Calculated properties

| Formula | Space group | Method | Result |
|---|---|---|---|
| Ca4IrZn3 | Pmm2 | r2SCAN | interband part of Im ε(ω) at a photon energy of 0.5 eV 77; interband part of Im ε(ω) at a photon energy of 0.75 eV 38; interband part of Im ε(ω) at a photon energy of 1 eV 29; interband part of Im ε(ω) at a photon energy of 1.25 eV 22; interband part of Im ε(ω) at a photon energy of 1.5 eV 15; interband part of Im ε(ω) at a photon energy of 2 eV 11 |
| Hf8Ti2FeSb5 | I422 | r2SCAN | atomic volume 20.2 Å³ per atom |
| YSc4Mg5 | P4/mmm | r2SCAN | per-atom electron population of the occupied Y(4d) states 2.5; DOS-weighted average of E − EF over occupied Y 4d states -1.11 eV; per-atom electron population of the occupied Sc(3d) states 2.1; DOS-weighted average of E − EF over occupied Sc 3d states -0.88 eV |
| Na3TlCl4 | Pmmm | r2SCAN+rVV10 | hole effective mass along [010] 0.28 mₑ; effective hole mass along the crystallographic c axis 1.1 mₑ; hole mass along the a-axis 8.3 mₑ |